First-principles data

Crystal; Symmetry; Method; Result
Mg2Ni6C; P4/mmm; r2SCAN; "average Bader charge of Mg 1.59 e; average Bader charge of Ni -0.35 e; average Bader charge of C -1.06 e"
Nb6Sn5; Immm; r2SCAN; "average Bader charge of Nb 0.55 e; average Bader charge of Sn -0.66 e"
Zr5Sn2Si2; Cmce; r2SCAN; "average Bader charge of Zr 1.26 e; average Bader charge of Sn -1.42 e; average Bader charge of Si -1.73 e"
Y2MoRu5B2; P4/mbm; r2SCAN; "average Bader charge of Y 1.62 e; average Bader charge of Mo 0.60 e; average Bader charge of Ru -0.61 e; average Bader charge of B -0.40 e"